Computed values

When YScIn₂N₄ [P-42m, #111] is calculated with HSE06 (remark: doubtful: it includes the strain energy of another functional's geometry), the mixing enthalpy with respect to P-43m YSc₃N₄ and P-43m YIn₃N₄ is -2.444 meV per atom.